Simulation summary

harmonic transition-state theory on r2SCAN+rVV10//rev-vdW-DF2 gives *CH₃C(CH₂)(CH₃)NH₂ → *CH₃C(CH)(CH₃)NH₂ + *H over Ru(0001) (remark: the same calculation in rev-vdW-DF2 missed its lab check on barriers) a log10 of the forward rate constant in s⁻¹ at 200 °C of 10.3, a log10 of the forward rate constant in s⁻¹ at 300 °C of 10.9, a log10 of the forward rate constant in s⁻¹ at 400 °C of 11.2 and a log10 of the reverse rate constant in s⁻¹ at 300 °C, per site at unit coverages of 6.3.